Calculated properties

ZrO₂/SiO₂ gate stack on Si(001), Si atom (bonded to 3 O at 1.62 to 1.66 Å and 1 Si at 2.51 Å; 1.2 Å from the defect's centre; 2.5 Å into the amorphous SiO2 from the Si/SiO2 interface at the channel's upper face) at an O vacancy (charge 0; 2.2 Å into the amorphous SiO2 from the Si/SiO2 interface at the channel's upper face) in a stack | r2SCAN ΔSCF on HSE06 geometries (remark: atoms' shifts narrowly missed their lab check; one small model of the interface; the frozen core made Si's shifts 12% too large in test molecules; includes this model's interface dipole) | ΔBE(Si 2p) vs. the interior mean of defect-free Si 3.09 eV
ZnTe (F-43m) with a substitutional iodine concentration of 1.1×10²¹ cm⁻³ (6.25% of the tellurium sublattice), ordered doping with neutral centers, lattice parameters constrained to undoped r2SCAN+rVV10 values, excluding spin-orbit coupling | HSE06 on r2SCAN geometries (remark: this method missed its lab check; the sampled k-points may miss some valleys) | EF relative to the VB edge 3.026 eV | doping-induced increase in optical bandgap 0.827 eV | electron effective mass from the plasma frequency 0.284 mₑ | plasma energy Ep without background dielectric screening 2.32 eV
2H-WSe₂ (P63/mmc) substitutionally doped with manganese to 6.7×10²⁰ cm⁻³ (4.17% of the tungsten sites), 3D bulk layered phase, charge-neutral ordered dopants, undoped r2SCAN+rVV10 cell, mm2 dopant site, no spin-orbit | LAK on r2SCAN+rVV10 geometries (remark: not checked against measurements; another form is close in energy, and other methods may prefer it; one dopant per cell can't show mixed charge states) | number of delocalized host-band carriers per dopant atom 0.00
Ba atom dissolved interstitially in amorphous Si₂N₂O, charge state q = 0, arithmetic mean over cells | r2SCAN+rVV10 on r2SCAN geometries (remark: not checked against measurements; a learned potential made the glass; the guest binds to a flaw of the glass in some cells; a lower path may be missing) | diffusion barrier for 10 Å of travel starting at the global-minimum site 5.84 eV
Al2SbAs (P-4m2), Ti on Al's site, an ordered alloy | DD-RSH-CAM (remark: this method missed its lab check on levels) | zero-phonon transition energy for hole capture by the q = -1 defect 1.09 eV | structural relaxation energy after a defect of charge -1 captures a hole 0.14 eV | mean phonon energy ħω for hole capture at q = -1 31 meV | lower limit of the Huang-Rhys parameter for hole capture at q = -1 4.6 | classical barrier height Eb for nonradiative h⁺ capture at q = -1 1.57 eV | PL band maximum ħω_max for radiative capture of a VBM hole in charge state -1 0.94 eV
α-Al2O3 (R-3c), La on Al's site next to a vacancy of O, net spin 0 μB at charge +2 and 1 μB at charge +1, in a metastable form at charge +1 | HSE06 + one-dimensional multiphonon theory (remark: from an extrapolated curve; other routes probably dominate; such values missed their lab check badly, and real capture can be far faster) | direct MPE electron capture cross section at 300 K (initial charge +2) 2.5e-21 cm² | direct MPE electron capture cross section at 150 K (initial charge +2) 1.2e-21 cm² | direct MPE electron capture cross section at 450 K (initial charge +2) 1.2e-20 cm² | electron capture coefficient Cn at 300 K by direct multiphonon capture, initial charge state +2 4.8e-14 cm³/s | Ea of the electron capture cross section around 300 K, defect initially in charge state +2 0.07 eV
amorphous In-Ga oxide (In:Ga = 1:5), O atom (bonded to 3 Ga at 1.79 to 1.98 Å), defect-free, quenched sample 5 | LAK on r2SCAN geometries (remark: such values missed their lab check; a learned potential made the glass; the sign means little, as η is near 1) | C_Q(¹⁷O) 3.86 MHz
tungsten disilicide (I4/mmm, #139), Cd interstitial migration | r2SCAN (remark: not checked against measurements; may not be converged with the cell's size; a lower, disordered structure isn't counted) | dissolution energy of Cd at the rate-limiting saddle point (reference: bulk cadmium) 9.45 eV
Er-substituted SrZrO₃ perovskite (2 Er replacing Zr, 1 O vacancy, 8-f.u. cell), lowest in energy of the configurations tested, no applied stress, space group Pm, referred to pseudocubic axes a ≤ b ≤ c | LDA (remark: the same calculation in PBEsol on the r2SCAN+rVV10 structure missed its lab check) | ε∞,aa 4.51 | high-frequency relative permittivity ε∞ in the b direction 4.47 | optical dielectric constant along the c axis 4.47
clean RuAl(110), ordered monolayer of the thiol C6H5F9S (R-SH → RS* + ½ H2, R = 1H,1H,2H,2H-perfluorohexyl), grafting density 3.19 molecules/nm², 2 per simulation cell | rev-vdW-DF2 (remark: not checked against measurements; r2SCAN+rVV10's magnetism here may be an artefact) | average reaction energy per adsorbate (uncoated surface and gas as reference, negative = favourable) -2.65 eV | monolayer formation energy per unit area from the uncoated surface and the gas (negative if favourable) -8.5 eV/nm² | substrate workfunction (WF) before SAM deposition 4.96 eV
hexagonal boron nitride, C substitutional on B adjacent to an O substitutional on N, at the measured lattice, charge 0, atom: B with 1 O at 1.39 Å and 2 N at 1.44 to 1.46 Å, 1.4 Å from the defect | r2SCAN | ground-state q_Bader(B) 2.27 e | Δq_Bader(B) relative to the pristine bulk 0.05 e
amorphous phase of InGaZnO₄ (270 K/ps quench), In atom (neighbours O at 2.06, 2.07, 2.15, 2.27 and 2.36 Å; nearest metal Zn at 3.05 Å; 5.45 Å from the defect) at an O vacancy holding one H (charge 0; as H on metal; the missing O was bonded to 2 In, 1 Ga and 1 Zn; nearest metals In at 2.1 Å, Zn at 2.2 Å, In at 2.3 Å, Ga at 3.2 Å and Ga at 3.4 Å) | r2SCAN (remark: not checked against measurements; a learned potential made the glass; it may ionize in a larger cell; this method's Ga and In couplings were 30 to 70% too small in two measured radicals; the isotropic part lacks core polarization; this form is never the stable one in HSE06) | a_iso(¹¹⁵In) 105 MHz | ¹¹⁵In hyperfine interaction along the principal axis of weakest coupling 104 MHz | principal hyperfine parameter Aii of ¹¹⁵In (second largest in magnitude) 104 MHz | largest-magnitude eigenvalue of the In-115 hyperfine matrix 107 MHz